DFT-PBEsol gives C on S's site in 2H-MoS2 in P63/mmc (2H polytype, at the measured lattice, charge 0, C3v symmetry) a mean distance from C to 3 Mo neighbours (for the defect's C) of 2.015 Å.